Calculations on Al3CuNiPdZr3 (space group #174) with GGA-PBEsol yield a c33 of 175.4 GPa, a c44 of 92.29 GPa, a VRH Poisson's ratio of 0.314, a longitudinal acoustic velocity (polycrystalline average) of 5.825 km s⁻¹, a shear sound speed (polycrystalline) of 3.034 km s⁻¹ and a Debye temperature (elastic) of 398.1 K.
Calculations on Au3Mo (space group #166) with HSE yield a c33 of 244.8 GPa, a c44 of 31.03 GPa, a VRH Poisson's ratio of 0.426, a longitudinal acoustic velocity (polycrystalline average) of 3.571 km s⁻¹, a shear sound speed (polycrystalline) of 1.282 km s⁻¹ and a Debye temperature (elastic) of 169.2 K.
With GGA-PBEsol, we obtain for Au2AlGaO4 (space group R-3m) (on the lattice of Ag2AlGaO4) a c33 of 484.2 GPa, a c44 of 31.45 GPa, a VRH Poisson's ratio of 0.340, a longitudinal acoustic velocity (polycrystalline average) of 5.256 km s⁻¹, a shear sound speed (polycrystalline) of 2.586 km s⁻¹ and a Debye temperature (elastic) of 383.7 K.
Calculations on FeLu4Zn3 (space group #123) with GGA-PBEsol yield a c33 of 109.1 GPa, a c44 of 55.64 GPa, a VRH Poisson's ratio of 0.283, a longitudinal acoustic velocity (polycrystalline average) of 3.668 km s⁻¹, a shear sound speed (polycrystalline) of 2.018 km s⁻¹ and a Debye temperature (elastic) of 250.1 K.
With GGA-PBEsol, we obtain for Cd4SSeTe2 (space group #115) a c33 of 58.01 GPa, a c44 of 19.62 GPa, a VRH Poisson's ratio of 0.361, a longitudinal acoustic velocity (polycrystalline average) of 3.466 km s⁻¹, a shear sound speed (polycrystalline) of 1.616 km s⁻¹ and a Debye temperature (elastic) of 173.9 K.
Calculations on LuPo (space group #194) with r²SCAN yield a c33 of 96.26 GPa, a c44 of 28.96 GPa, a VRH Poisson's ratio of 0.292, a longitudinal acoustic velocity (polycrystalline average) of 2.974 km s⁻¹, a shear sound speed (polycrystalline) of 1.613 km s⁻¹ and a Debye temperature (elastic) of 172.0 K.
Calculations on AlMoW6 (space group #166) with HSE yield a c33 of 510.9 GPa, a c44 of 126.8 GPa, a VRH Poisson's ratio of 0.299, a longitudinal acoustic velocity (polycrystalline average) of 5.397 km s⁻¹, a shear sound speed (polycrystalline) of 2.890 km s⁻¹ and a Debye temperature (elastic) of 384.5 K.
With r²SCAN, we obtain for CCuNb2S2 (space group #156) a c33 of 305.0 GPa, a c44 of 66.82 GPa, a VRH Poisson's ratio of 0.295, a longitudinal acoustic velocity (polycrystalline average) of 6.619 km s⁻¹, a shear sound speed (polycrystalline) of 3.568 km s⁻¹ and a Debye temperature (elastic) of 484.3 K.